Simulation summary

Within r2SCAN+rVV10, SiH<sub>3</sub>(NiPr<sub>2</sub>) adsorbed on an α-cristobalite SiO<sub>2</sub>(101) slab carrying 4.9 Si-CH<sub>3</sub> per nm² (undissociated, 0.61 molecules/nm²) is found to have a sum of the net atomic Bader charges over the adsorbate of 0.01 e and a change in vacuum level on adsorption of -0.17 eV. CH3CH2C adsorbed on Ir(111) was studied in rev-vdW-DF2, where its Bader net charge Q<sub>ads</sub> equals -0.21 e, its adsorbate-induced work function change, one adsorbate per 1.03 nm² equals -0.53 eV and its highest harmonic vibrational frequency of the adsorbate equals 3022 cm^-1. TaF<sub>5</sub> adsorbed on the clean NiSi(010) surface, indexed in the Pnma setting with b shortest (undissociated, 0.89 molecules/nm²) was studied in r2SCAN+rVV10 (remark: partly dissociated, with a bond stretched by over 18%; the thin slab distorts; at best metastable, as a reacted form is lower in r2SCAN+rVV10), where its sum of the net atomic Bader charges over the adsorbate equals -0.64 e and its work function change upon adsorption equals 0.49 eV. RuCp2 adsorbed on Ru(0001) precovered with 7.5 NH per nm² (in-plane cell area 1.59 nm²) was studied in rev-vdW-DF2, where its Bader net charge Q<sub>ads</sub> equals -0.01 e, its adsorption-induced work function change equals -0.15 eV and its highest harmonic vibrational frequency of the adsorbate equals 3146 cm^-1. MoCl<sub>4</sub> on O-precovered Mo(110) (10.7 O/nm²) (in-plane cell area 1.12 nm²) was studied in rev-vdW-DF2 (remark: it may split as it lands; a ligand has nearly left the adsorbed molecule; the layer has a lower arrangement that the search missed), where its Bader net charge Q<sub>ads</sub> equals -0.66 e, its adsorption-induced work function change equals 0.35 eV and its highest harmonic vibrational frequency of the adsorbate equals 363 cm^-1. Ta(NMe2)5 adsorbed on Si(100)-(2×1), with one H on each dimer atom (undissociated, 0.85 molecules/nm²) was studied in r2SCAN+rVV10, where its sum of the net atomic Bader charges over the adsorbate equals -0.01 e and its change in vacuum level on adsorption equals -0.35 eV. Within rev-vdW-DF2, CH<sub>2</sub>C(O)CHCHCHCH on Rh(111) is found to have a Bader net charge Q<sub>ads</sub> of -0.67 e, an adsorbate-induced work function change, one adsorbate per 1.01 nm² of -0.73 eV and a highest harmonic vibrational frequency of the adsorbate of 3054 cm^-1. OH on Al-terminated theta-phase CuAl<sub>2</sub>(001) with a preadsorbed oxygen density of 13.7 × 10¹⁴ atoms/cm² (in-plane cell area 1.46 nm²) was studied in rev-vdW-DF2 (remark: the surface itself rearranges; the layer rearranges into a lower form than its reference; the layer has a lower arrangement that the search missed; may include a further rebuilding of the surface), where its Bader net charge Q<sub>ads</sub> equals -0.86 e, its adsorption-induced work function change equals -0.22 eV and its highest harmonic vibrational frequency of the adsorbate equals 3712 cm^-1. Within r2SCAN+rVV10, SiH3(NMe2) adsorbed on bare rutile TiO2(110) (undissociated, 0.87 molecules/nm²) (remark: at best metastable, as a reacted form is lower in r2SCAN+rVV10) is found to have a sum of the net atomic Bader charges over the adsorbate of 0.13 e and a change in vacuum level on adsorption of -0.84 eV. Zr(NMe2)4 adsorbed on bare Cu(111) (undissociated, 0.67 molecules/nm²) was studied in r2SCAN+rVV10, where its sum of the net atomic Bader charges over the adsorbate equals 0.12 e and its work function change upon adsorption equals -1.28 eV. SiH3(NMe2) adsorbed on hydroxylated monoclinic HfO2(-111), with 2.3 terminal OH and 2.3 bridging OH per nm² (undissociated, 0.76 molecules/nm²) was studied in r2SCAN+rVV10, where its sum of the net atomic Bader charges over the adsorbate equals 0.28 e and its change in vacuum level on adsorption equals -0.19 eV. atomic Cl adsorbed on TiN(111), with a full layer of F in the places of the next N (coverage of 1.08 × 10¹⁴ cm⁻²) was studied in r2SCAN+rVV10 (remark: an idealized termination; a bond of the surface opens), where its sum of the net atomic Bader charges over the adsorbate equals -0.69 e, its work function change upon adsorption equals 0.46 eV and its size of the Hirshfeld-partitioned spin moment on the adsorbed species equals 0.00 μB.